Calculated properties

r²SCAN gives full-Heusler FeCo2Si a strain at the best simple match to MgAl2O4(001) that keeps its symmetry of 2.1 %.